Computed values

When the Sc–Sc complex (Sc(Si)–Sc(Si)) in 4H-silicon carbide (4H polytype, charge -1, spin 1/2, on the quasi-cubic site of Si and the quasi-cubic site of Si, about C1 symmetry, nucleus: C with 4 Si at 1.89 to 1.92 Å, 3.04 Å from the atom with the most spin) is calculated with PBEsol on HSE06 geometries, the isotropic HFCC for ¹³C is 1.67 MHz, the dipolar part of the ¹³C hyperfine interaction, (A∥ − A_iso)/2 is 4.55 MHz and the Voronoi spin population of the atom is 0.042 electrons.